| compound | case | method | remark | result |
|---|---|---|---|---|
| Ge(SiH3)(OH)2-SiH3 + HO2⁻ reaction in aqueous solution (Ge–Si bond oxidation, SiGe cluster model) | 3 additional explicit water molecules, 1 M etchant, stepwise oxidation | ωB97M-V/SMD//B3LYP-D4 | this method missed its lab check; no saddle was found, so a constrained structure stands in for it | relative Gibbs energy of TS1 (Ge-O formation, 25 °C, separated reactants taken as zero) 21.5 kJ/mol |
| the aqueous oxidation of the Ge-Si bond of GeH3-SiH3 (a cluster model of SiGe) by H2O2 | 3 further explicit waters, etchant at 1 mol/L, multistep oxidation | r²SCAN-D4/SMD//B3LYP-D4 | this method missed its lab check; in ωB97M-V/SMD it lies below a neighboring minimum, so is no barrier from that side | Gibbs free energy of the first transition state (Si-O bond formation and 2 H transfers) relative to the separated reactants at 25 °C 80.9 kJ/mol |
| F⁻-induced Si–O bond scission in the SiO2 model cluster SiF3-OSi(OSiH3)3 in water | 3 additional explicit water molecules, 1 M etchant, associative mechanism | ωB97M-V/SMD//B3LYP-D4 | this method missed its lab check; no saddle was found, so a constrained structure stands in for it | relative Gibbs energy of TS1 (Si-F formation, 25 °C, separated reactants taken as zero) 28.9 kJ/mol |
| breaking of the silicon-silicon bond in SiH(SiH3)F-SiH3 (a molecular model of silicon) by liquid water | associative route in pure H₂O, 3 explicit waters in addition to the reactants | ωB97M-V/C-PCM//B3LYP-D4 | this method missed its lab check; in ωB97M-V/SMD it lies below a neighboring minimum, so is no barrier from that side | Gibbs free energy of the first transition state (Si-O bond formation and 2 H transfers) relative to the separated reactants at 25 °C 73.1 kJ/mol |
| Ge-Si oxidation reaction of Ge(SiH3)2(OH)-SiH3 (a molecular model of SiGe) with aqueous peroxyacetic acid | 3 additional explicit water molecules, 1 M etchant, stepwise oxidation | ωB97M-V/SMD//B3LYP-D4 | this method missed its lab check; the vibrations don't confirm a saddle | relative Gibbs energy of TS1 (Si-O formation, 25 °C, separated reactants taken as zero) 72.3 kJ/mol |
| water-induced Si–Ge bond scission in aqueous SiH2(GeH3)-GeH3 (a molecular model of SiGe) | associative route in pure H₂O, 3 explicit waters in addition to the reactants | ωB97M-V/SMD//B3LYP-D4 | this method missed its lab check; in ωB97M-V/SMD it lies below a neighboring minimum, so is no barrier from that side | Gibbs free energy of the first transition state (Si-O bond formation and 2 H transfers) relative to the separated reactants at 25 °C 111.5 kJ/mol |
| aqueous etch step in which H2O cleaves the Ge-Ge bond of GeH2(GeH3)-GeH3 (cluster model of Ge) with assistance from NH3 | direct reaction in 1 M etchant without forming an adduct, 3 extra explicit solvent waters | ωB97M-V/C-PCM//B3LYP-D4 | this method missed its lab check; no saddle was found, so a constrained structure stands in for it | free energy of the first transition state (Ge–O bond formation, Ge–Ge bond breaking and hydrogen transfer) with respect to the isolated reactants at 25 °C 138.9 kJ/mol |
| the aqueous cleavage of the Si-O bond of Si(CH3)3-OSiH3 (a cluster model of a low-k organosilicate) by NH3 | 3 further explicit waters, etchant at 1 mol/L, associative path | ωB97M-V/C-PCM//B3LYP-D4 | this method missed its lab check; in ωB97M-V/SMD it lies below a neighboring minimum, so is no barrier from that side | relative Gibbs energy of TS1 (Si-N formation, 25 °C, separated reactants taken as zero) 75.5 kJ/mol |
| wet chemical oxidation of the Ge-Si bond in SiGe (cluster model GeH2(SiH3)-SiH3) by aqueous H2O2 | 3 additional explicit water molecules, 1 M etchant, stepwise oxidation | DLPNO-CCSD(T)/CBS//B3LYP-D4 plus ωB97M-V/SMD solvation | this method missed its lab check; in ωB97M-V/SMD it lies below a neighboring minimum, so is no barrier from that side | Gibbs free energy of the first transition state (Si-O bond formation and 2 H transfers) relative to the separated reactants at 25 °C 114.7 kJ/mol |
| Si–H bond scission by OH⁻(aq) in the Si(OSiH3)(SiH3)2–H cluster representing the native oxide of Si | 3 additional explicit water molecules, 1 M etchant, associative mechanism | LC-ωPBE-D3(BJ)/SMD//B3LYP-D4 | this method missed its lab check; in ωB97M-V/SMD it lies below a neighboring minimum, so is no barrier from that side | G(TS1) − G(separated reactants) for Si–O bond formation with H transfer at 25 °C 38.0 kJ/mol |
| splitting of the Si–F bond in SiH(SiH3)2–F (a cluster mimicking Si after halogen-based etching) by molecular water under aqueous conditions | associative route in pure H₂O, 3 explicit waters in addition to the reactants | ωB97M-V/SMD//B3LYP-D4 | this method missed its lab check; in ωB97M-V/SMD it lies below a neighboring minimum, so is no barrier from that side | Gibbs free energy of the first transition state (Si-O bond formation and 2 H transfers) relative to the separated reactants at 25 °C 62.4 kJ/mol; G_rel of the second TS (Si–F bond rupture with 2 H transfers, 25 °C, isolated reactants = 0) 66.5 kJ/mol |
| the aqueous cleavage of the Si-O bond of Si(CH(CH3)2)(OH)2-OSiH3 (a cluster model of a low-k film or a silane's monolayer) by water | 3 further explicit waters, in pure water, associative path | r²SCAN-D4/SMD//B3LYP-D4 | this method missed its lab check; in ωB97M-V/SMD it lies below a neighboring minimum, so is no barrier from that side | Gibbs free energy of the first transition state (Si-O bond formation and 2 H transfers) relative to the separated reactants at 25 °C 88.5 kJ/mol; G_rel of transition state 2 (H transfer and Si–O bond rupture, 25 °C, zero at the isolated reactants) 94.3 kJ/mol |